Computed values

The reaction [CH3S]* + HfCl4 → Cl* + [CH3S]HfCl3 at a full inhibitor layer of methanethiol (bound by MeSH + OH* → CH3S* + H2O; 3.3 per nm²) on a-HfO2 with an OH site density of 6.7 sites/nm² (surface cell area 1.19 nm², p = 10 Pa) was studied in transition-state theory on ωB97M-V//r2SCAN+rVV10 (remark: not checked against measurements; from a constrained structure, not a true saddle; one patch of a glass that a learned potential made; the constraint may raise the top; the products lie above the transition state; with estimated vibrations), where its log10 of the rate constant of the reaction from the adsorbed state in s⁻¹ (250 °C) equals 1.8.
The reaction [C8H17S]* + HfCp(NMe2)3 → NMe2* + [C8H17S]Hf(C5H5)(NMe2)2 (HfCp(NMe2)3 = (cyclopentadienyl)tris(dimethylamido)hafnium) at a full inhibitor layer of 1-octanethiol (bound by OctSH → C8H17S* + ½ H2; 6.1 per nm²) on bare W(110) (1.48 nm² cell, gas at 10 Pa) was studied in transition-state theory on optB88-vdW//r2SCAN+rVV10 (remark: not checked against measurements; an inhibitor lifts off the surface, over an unknown barrier; from a constrained structure, not a true saddle; with estimated vibrations), where its Arrhenius activation energy of the reaction from the adsorbed state (250 °C) equals 10.80 eV, its log10 of the rate constant of the reaction from the adsorbed state in s⁻¹ (250 °C) equals -95.9 and its log10 of the reaction probability per collision (250 °C) equals -109.4.
Within transition-state theory on optB88-vdW//r2SCAN+rVV10, tetrakis(dimethylamido)hafnium adsorbed on a full inhibitor layer of 3-hexyne (bound by hexyne → C6H9* + H*; 2.6 per nm²), less one molecule per cell, on clean C54-TiSi2(001) (surface cell area 1.57 nm², p = 10 Pa) (remark: not checked against measurements; the slab has a lower form; with estimated vibrations) is found to have a log10 of the equilibrium fractional coverage by the intact molecule, ignoring reactions (250 °C) of -1.5.
Within optB88-vdW//r2SCAN+rVV10, the reaction Hf(NMe2)4 → C8H23HfN4* + H* (by C-H scission, on the surface's metal atoms; Hf(NMe2)4 = tetrakis(dimethylamido)hafnium) at a full inhibitor layer of 3-hexyne (bound by hexyne → C6H9* + ½ H2; 3.2 per nm²) on bare TaN(100) (cubic, distorted) (lateral cell area: 1.54 nm²) (remark: not checked against measurements; a product has no bond to the surface, and might desorb; its electronic state is in doubt; the ideal slab's distortion is peculiar to this cell) is found to have a reaction energy (from the separated reactants to the adsorbed products) of 0.06 eV.